Task: estimate the r²SCAN result for CsBeBrCl2 (space group Cc).
Answer: d$_{min}$(Cs–first shell) 3.551 Å and distance from cesium to the furthest atom in its first coordination sphere 3.673 Å

Q: What does r²SCAN give for Cs$_{4}$AuCuAs$_{2}$ (space group C2/m)?
A: The d$_{min}$(Cs–first shell) is 3.647 Å and the distance from cesium to the furthest atom in its first coordination sphere is 4.304 Å.